Calculated properties

gaseous Rh(C5Me5)(C2H4), name: (ethylene)(pentamethylcyclopentadienyl)rhodium; ωB97M-V//ωB97X-D3(BJ); Rh 4d contribution to the orbital occupied by the extra electron at the optimized anion geometry 52 %; C 2p contribution to the orbital occupied by the extra electron at the optimized anion geometry 34 %; H 1s contribution to the orbital occupied by the extra electron at the optimized anion geometry 5 %; Rh 5s contribution to the orbital occupied by the extra electron at the optimized anion geometry 5 %; root-mean-square radius of the excess electron's orbital at the optimized anion geometry 1.9 Å
gaseous RhF2(OH), name: difluoro(hydroxo)rhodium; ωB97M-V//ωB97X-D3(BJ); Rh 4d contribution to the orbital occupied by the extra electron at the optimized anion geometry 76 %; F 2p contribution to the orbital occupied by the extra electron at the optimized anion geometry 11 %; Rh 5s contribution to the orbital occupied by the extra electron at the optimized anion geometry 8 %; root-mean-square radius of the excess electron's orbital at the optimized anion geometry 1.2 Å
gaseous RhCp(NMe3), name: (cyclopentadienyl)(trimethylamine)rhodium; ωB97M-V//ωB97X-D3(BJ) (remark: a ground state's spin is unsure; the ion is at best metastable); Rh 4d contribution to the orbital occupied by the extra electron at the optimized anion geometry 51 %; Rh 5s contribution to the orbital occupied by the extra electron at the optimized anion geometry 33 %; C 2p contribution to the orbital occupied by the extra electron at the optimized anion geometry 9 %; root-mean-square radius of the excess electron's orbital at the optimized anion geometry 2.0 Å
gaseous Rh(Me-amd)(cod), name: (1,5-cyclooctadiene)(N,N'-dimethylacetamidinato)rhodium; ωB97M-V//ωB97X-D3(BJ) (remark: the ion is at best metastable); Rh 4d contribution to the orbital occupied by the extra electron at the optimized anion geometry 44 %; C 2p contribution to the orbital occupied by the extra electron at the optimized anion geometry 40 %; fraction of the relaxed anion's excess-electron orbital outside the occupied free-atom shells 6 %; root-mean-square radius of the excess electron's orbital at the optimized anion geometry 2.0 Å